DFT results

Crystal	System	Theory	Remark	Result
θ-TaN(0001), with a full layer of NH in the places of the next N	Ta atom (in Cl3Ta; bonded to 3 Cl, and to 3 N of the surface) of the adsorbed product of the step N-TaCl4* + H → N-TaCl3* + HCl (earlier: TaCl5 binds at N-H and loses Cl as HCl), coverage 1.12 per nm²	PBEsol ΔSCF on r²SCAN+rVV10 geometries	its lab check passed, but had no case like this; an idealized termination; the program warned about the relaxation's electronic state; the slab is probably too thin, so it may be 0.4 eV off; its calibration, in a metal, may not carry over; the product may have lower forms; less sure for a transition metal in a compound	Ta 4f7/2 binding energy (referenced to the Fermi level, calibrated to one measured line) 24.08 eV
Ta(110) (clean surface)	surface Ta atom (bonded to 10 Ta, and to F of the adsorbate; 0.1 Å above the adsorbate-free surface's top heavy atom; one of 5 alike) beside reacted SF6 (split into FS (on Ta) and 5 × F (on Ta)), surface coverage 0.81 nm⁻²	PBEsol ΔSCF on r²SCAN+rVV10 geometries	its lab check passed, but had no case like this; other products may be lower	Ta 4f7/2 binding energy (referenced to the Fermi level, calibrated to one measured line) 22.22 eV; binding energy offset of the tantalum 4f7/2 photoemission peak from the substrate's own peak 0.65 eV